{"formula": "gas-phase reaction WOF4(SMe2) → WOF4 + Me2S", "xc": "a collision-limit estimate on ωB97M-V//PBE0-D3(BJ)", "remark": "not checked against measurements", "log10 of an upper bound on the high-pressure rate constant in s⁻¹ (200 °C)": 9.4, "log10 of an upper bound on the high-pressure rate constant in s⁻¹ (300 °C)": 10.8, "log10 of an upper bound on the high-pressure rate constant in s⁻¹ (400 °C)": 11.8}
{"formula": "clean W(110) surface", "case": "reaction MoCl5 → MoCl4* + Cl* at a full inhibitor layer of acetic acid (bound by AcOH → C2H3O2* + ½ H2; 7.4 per nm²), less one molecule per cell,, 1.48 nm² cell", "xc": "rev-vdW-DF2//r2SCAN+rVV10", "remark": "not checked against measurements; the inhibitors move aside, over an unknown barrier", "transition-state energy (relative to the separated reactants) [eV]": -0.29, "shift of the transition-state energy by the inhibitor (inhibited less uninhibited surface, each at its best site) [eV]": 5.85}
{"formula": "Ru substituting for Al at the coincidence interface of RuAl(110) with Ta-terminated WC-type TaN(0001)", "case": "most stable site, one antisite atom per 1.51 nm², matched at 6:10 surface cells, rotated by 24.7°, TaN strained by 1.6% and -0.5%", "xc": "DFT (r2SCAN)", "remark": "an idealized interface, with no sites tried inside the TaN", "shortest Ru-Ru distance from the antisite atom [Å]": 2.60, "shortest Ru-Ta distance from the antisite atom [Å]": 2.60, "shortest Ru-Al distance from the antisite atom [Å]": 2.79, "Bader charge of the Ru antisite atom [e]": -0.51, "Hirshfeld magnetic moment of the Ru antisite atom [μB]": 0.00, "Voronoi volume of the Ru antisite atom [Å³]": 14.7}
{"formula": "clean AlN(10-10)", "case": "reaction Be (adatom) + Al (top layer) → Be (top layer) + Al (adatom) (an adatom's exchange into the top layer), 1.23 nm² cell", "xc": "r2SCAN+rVV10", "remark": "not checked against measurements", "reaction energy [eV]": -0.52}
{"formula": "amorphous form of InGaZnO4", "case": "In atom (with a share of the trapped electrons; neighbours O at 2.19, 2.30, 2.37 and 2.56 Å; nearest metal Zn at 2.87 Å; 2.26 Å from the defect) at an O vacancy holding one H (charge -1; as H on metal; the missing O was bonded to 2 In and 2 Zn; nearest metals Zn at 1.6 Å, Zn at 2.2 Å, In at 2.3 Å, In at 2.6 Å and Zn at 3.1 Å)", "xc": "HSE06 ΔSCF on r2SCAN geometries", "remark": "not checked against measurements; a learned potential made the glass; it may ionize in a larger cell; metals trap two of the electrons, and in HSE06 such forms are almost never as stable as charge +1; includes a lasting rearrangement of the glass; without the cell's charged background, about 0.2 eV higher per unit of positive charge", "core-level In 3d binding-energy shift (relative to its element's mean in the defect-free film) [eV]": -0.90}
{"formula": "gas-phase dissociative electron attachment e⁻ + GaCpMe → GaCp + CH3⁻", "xc": "r2SCAN-D4//ωB97X-D3(BJ)", "remark": "not checked against measurements", "thermochemical threshold energy at 0 K [eV]": 0.40}
{"formula": "reaction H2* → 2 H* on Ru(0001) precovered with 1.9 dmbd per nm²", "case": "1.59 nm² cell, dmbd: 2,3-dimethylbutadiene", "xc": "optB88-vdW//rev-vdW-DF2", "remark": "not checked against measurements; an adsorbed state may be short-lived", "reaction energy (each species adsorbed separately) [eV]": -0.64}
{"formula": "gaseous AlMe2(OiPr)", "case": "name: isopropoxodimethylaluminium (DMAI)", "xc": "ωB97M-V//ωB97X-D3(BJ)", "change in the cation's energy on relaxing from the neutral's geometry [eV]": -0.70}